Calculated properties

Crystal  Space group  Case  Theory  Remark  Result
elementary step MoO$_2$Br$_2$* → MoO$_2$Br* + Br* on NH-covered Mo(110) with 10.7 preadsorbed NH per nm²  -  1.12 nm² surface supercell  r2SCAN+rVV10//rev-vdW-DF2  the same calculation in rev-vdW-DF2 missed its lab check on clean surfaces' barriers; the barrier may be far too high, as the path may not begin at the reactant's lowest pose; the saddle has no imaginary mode on a rigid slab; the layer rearranges into a higher form than its reference, and a lower one may exist  E$_a$,app (from the gas-phase reactant) -2.40 eV; change in apparent activation energy relative to the clean surface, both measured from the gas phase 3.34 eV
hydroxylated monoclinic ZrO2(-111), with 4.5 bridging OH per nm²  -  reaction Mo(C6H6)2 → Mo(C6H6)* + C6H6, 1.33 nm² cell  ωB97M-V//r2SCAN+rVV10  not checked against measurements; a structure isn't fully relaxed  reaction energy from the separated reactants to the separated products -0.06 eV
fluorinated α-Al$_2$O$_3$(0001) with 15.3 F/nm²  -  reaction Al* + F* + Hhfac(g) → Al(hfac)* + HF(g) at a top Al atom (originally bonded to 3 O and 3 F), surface unit cell of 1.37 nm²  ωB97M-V//r2SCAN+rVV10  not checked against measurements; a state may be metastable  reaction energy ΔE for taking up the ligand 1.39 eV
RuLuB$_4$  Pbam  geometry optimized at the r²SCAN level, axis convention c < a < b  HSE06  -  ⟨v$_F$⟩ 5.75 ×10⁵ m/s
amorphous In-Ga-Zn-O (In:Ga:Zn = 5:1:6)  -  In atom (bonded to 6 O; 3.59 Å from the defect) at an O vacancy holding two H (charge 0; as two H on metals; the missing O was bonded to 1 In, 1 Ga and 1 Zn; nearest metals Zn at 1.9 Å, Ga at 1.9 Å, In at 2.3 Å, Zn at 3.4 Å and Zn at 3.5 Å)  HSE06 on r2SCAN geometries  such values missed their lab check, which had only other elements; a learned potential made the glass  ¹¹⁵In nuclear quadrupole coupling constant (C_Q) -316 MHz
gaseous GeMeCl  -  name: chloro(methyl)germanium  binary-encounter-Bethe (BEB) theory on Hartree-Fock orbitals with an ωB97M-V threshold  not checked against measurements  Maxwellian electron-impact ionization rate coefficient at T$_e$ = 2 eV 3.6e-16 m³/s; Maxwellian electron-impact ionization rate coefficient at T$_e$ = 3 eV 2.7e-15 m³/s; Maxwellian electron-impact ionization rate coefficient at T$_e$ = 5 eV 1.6e-14 m³/s; Maxwellian electron-impact ionization rate coefficient at T$_e$ = 10 eV 7.6e-14 m³/s
gas-phase dissociative electron attachment e⁻ + TeMe(vinyl) → TeMe + C2H3⁻  -  -  B2GP-PLYP-D3(BJ)//ωB97X-D3(BJ)  not checked against measurements  thermochemical threshold E$_{th}$(0 K) 2.03 eV
A-type La$_2$O$_3$  -  interstitial F, in the lowest-energy configuration along its migration path  PBEsol  not checked against measurements  defect relaxation volume in charge state -1 at E$_F$ = E$_{VBM}$ 4.4 Å3; relaxation volume at charge -1, Fermi level at the bottom of the conduction band 4.0 Å3
amorphous Ga-Zn oxide (Ga:Zn = 5:1)  -  O atom (neighbours Ga at 1.89 Å (which has 4 O), Ga at 1.89 Å (3 O), Ga at 1.90 Å (4 O); 3.35 Å from the defect) at an O vacancy holding one H (charge 0; as H on metal; the missing O was bonded to 3 Ga; nearest metals Ga at 1.7 Å, Ga at 1.9 Å, Ga at 2.1 Å, Ga at 3.4 Å and Ga at 3.5 Å)  LAK on r2SCAN geometries  not checked against measurements; a learned potential made the glass; it may ionize in a larger cell; this form is never the stable one in HSE06  ¹⁷O Fermi contact term -64.8 MHz; smallest-magnitude ¹⁷O A-tensor principal component -59.3 MHz; intermediate-magnitude ¹⁷O A-tensor principal component -59.4 MHz; ¹⁷O hyperfine coupling A$_{zz}$ (largest-magnitude principal value) -75.8 MHz
amorphous In-Ga-Zn oxide (In:Ga:Zn = 10:1:1)  -  In atom (bonded to 6 O at 2.09 to 2.27 Å), defect-free, quenched sample 3  LAK on r2SCAN geometries  such values missed their lab check, which had only other elements; a learned potential made the glass  ¹¹⁵In nuclear quadrupole coupling constant (C_Q) 229 MHz
partially Br-substituted Si(100)-(2×1):H (one H per dimer atom, 5.1 H nm⁻² exchanged for Br)  -  removal of one surface atom as SiBr2(g), surface unit cell of 1.18 nm²  HSE06//r2SCAN+rVV10  not checked against measurements; an upper bound  ΔE$_{removal}$ at the most favorable site found, with any ligands drawn from the surface 5.25 eV
Ni$_4$YB  P6/mmm  -  TASK  not checked against measurements  combined area of the spin-up and spin-down Fermi surfaces 19.1 Å⁻²; ⟨v$_F$⟩ 4.54 ×10⁵ m/s; electronic density of states at the Fermi energy, N(E$_F$) 0.348 states/(eV atom)
splitting of Al(C2H5)Cl2* into AlCl2* + C2H5* on the mixed aluminum/nickel-terminated NiAl(110) surface  -  -  harmonic transition-state theory on r2SCAN+rVV10//rev-vdW-DF2  the same calculation in rev-vdW-DF2 missed its lab check on barriers  log10 k$_f$(200 °C) in s⁻¹ 5.0; log10 k$_f$(300 °C) in s⁻¹ 6.3; log10 k$_f$(400 °C) in s⁻¹ 7.2; log₁₀(k_−1/s⁻¹), reverse step, per site with θ = 1 for each reacting adsorbate, T = 300 °C 10.1; common logarithm of the reaction probability per molecule striking the surface from the gas at 300 °C 0.0
MoP  P-6m2  free-standing (0001) nanofilm (thickness 1.75 nm), 11 atomic planes, Mo termination on each side, ordered F adsorption on the top surface at 5.5 atoms nm⁻², [11-20] transport at 300 K  PBEsol on rescaled r2SCAN geometries  not checked against measurements  ballistic-limit G/W 12.7 G₀/nm; ballistic conductance per unit cross-sectional area 0.566 ×10¹⁵ S/m²; ballistic conductance per area normalized to the bulk value 0.901; σ/σ$_{bulk}$ (same constant τ) 0.515; ballistic conductance normalised by that of the bare film for the same transport direction 0.907
4H-SiC  P6$_3$mc  Li substituting for C, polytype 4H, site C(k), defect charge -1, Li relaxed off-site (akin to interstitial + adjacent vacancy), scattering by free carriers excluded, direction-averaged  HSE06 (partly with r2SCAN force constants) + T-matrix and Boltzmann transport  the same calculation in r2SCAN missed its lab check on dopants that give free carriers; the defect's scattering is probably a little low; from a small supercell, whose images affect the defect strongly  critical defect density n$_c$ for a 10% loss of lattice thermal conductivity (LTC) at 300 K 4.5e+18 cm^-3; critical defect density n$_c$ for a 50% loss of lattice thermal conductivity (LTC) at 300 K 7.2e+19 cm^-3
O vacancy with added 2 H near the interface of HfO2 on Si(001)  -  0.3 Å into the amorphous HfO2 from interface 1, the upper (001) face of Si against HfO2  HSE06  one site in one model; the defect moves or rebonds away from this site; a nearby site is lower; the passivant doesn't stay bonded at the defect; its depth differs with its charge; not checked against measurements  ΔE$_{rxn}$ for passivation (ref. molecular H$_2$, E$_F$ at Si midgap, neg. = exothermic) -0.47 eV
beta-Si$_3$N$_4$  -  C substituting for N next to interstitial O, charge +1, on the N site with 3 Si at 1.73 Å, atom: O with 1 C at 1.24 Å and 1 Si at 1.62 Å, part of the defect  r²SCAN  -  net Bader charge on O in the ground state -1.41 e
gaseous YI2  -  name: yttrium diiodide  ωB97M-V//ωB97X-D3(BJ)  -  Y 5s contribution to the orbital occupied by the extra electron at the optimized anion geometry 62 %; Y 4d contribution to the orbital occupied by the extra electron at the optimized anion geometry 29 %; fraction of the relaxed anion's excess-electron orbital outside the occupied free-atom shells 8 %; rms radius of the anion orbital holding the extra electron after geometry relaxation 2.3 Å
amorphous In-Ga-Zn-O (In:Ga:Zn = 1:4:1)  -  Ga atom (with a share of the trapped electrons; neighbours O at 1.86, 1.89 and 1.97 Å; nearest metal In at 2.77 Å; 1.41 Å from the defect) at an O vacancy holding one H (charge -1; as H on metal; the missing O was bonded to 1 In and 2 Ga; nearest metals Ga at 1.4 Å, In at 1.9 Å, Ga at 2.1 Å, In at 3.4 Å and Ga at 3.5 Å)  r²SCAN  a learned potential made the glass; metals trap two of the electrons, and in HSE06 such forms are almost never as stable as charge +1  change in s-orbital occupation in the atomic sphere relative to the same atom in the defect-free structure 0.08
TiN  Fm-3m  randomly placed Si atoms on Ti sites, 5.8 per 100 lattice sites, or 12% of the Ti sites, atoms at rest, averaged over directions  r2SCAN + Kubo-Greenwood on PBEsol geometries  not checked against measurements  residual resistivity ρ$_0$ 55.8 uOhm cm; residual resistivity per unit defect concentration 9.7 μΩ cm per % of sites
AlCl3 adsorbed on fluorinated rutile SnO2(110) with 4.7 terminal and 4.7 bridging F per nm²  -  not dissociated, surface concentration 0.78E14 cm-2  r2SCAN+rVV10  not checked against measurements; the gap nearly closes, so it's sensitive to the cell and method; depends on the slab's thickness; at best metastable, as a reacted form is lower in r2SCAN+rVV10  adsorption energy with respect to 1/2 Al$_2$Cl$_6$(g) -0.60 eV
thermal ALD of Rh on Rh(111) from Rh(acac)3, then chd  -  doses: 10 Pa for 2 s then 100 Pa for 10 s, with 5 s purges, acac: acetylacetonate, chd: 1,3-cyclohexadiene  a mean-field microkinetic model on r2SCAN+rVV10//rev-vdW-DF2 (worse than guessing on published processes)  this model missed its lab check; the model has no sink for the precursor's carbon, so any that stays limits growth; the slab's lower magnetic state isn't used; no growth of Rh; that may be false, as this functional puts deposition too far uphill  net growth per cycle (GPC) of Rh at 100 °C 0.00 atoms/nm²
substrate-free brookite-type TiO$_2$ film ((100) orientation, 6 cation layers)  -  Miller indices referred to a 9.2 × 5.4 × 5.1 Å cell, 4 H$_2$O adsorbed per 28 Å² surface cell on each side  HSE06 on r2SCAN+rVV10 geometries  the same calculation in r2SCAN+rVV10 missed its lab check  surface energy γ (mean of both faces, relative to the crystal and free H2O at 0 K) -0.74 J/m^2; ΔE$_{ads}$ per H$_2$O vs. the bare slab (exothermic if negative) -0.750 eV
gaseous GeH2Cl2  -  name: dichlorogermane  ωB97X-D3(BJ)  -  stockholder (Hirshfeld) charge on Ge 0.38 e; net charge on each H atom from Hirshfeld population analysis -0.03 e; net charge on each Cl atom from Hirshfeld population analysis -0.16 e